Calculated properties

Formula & Symmetry & Case & Functional & Remark & Density of states within about 0.2 eV of the Fermi energy [states/eV per atom] \\
\hline
LaRuFeP2 & I-4m2 & (100) surface, 3.9 Å film & PBEsol & doubtful & 0.916 \\
MgRh2 & - & (10-10) film, about 13 Å thick, with Cd for the outermost Mg & r2SCAN & - & 0.819 \\